DFT results

Task: estimate the r2SCAN+rVV10 result for Ni₃CaO₆ (space group Cmcm).
Answer: volume 11 Å³ per atom

Task: estimate the r2SCAN+rVV10 result for Ag2AuSI (space group P21) (no spin).
Answer: formation energy -0.1 eV per atom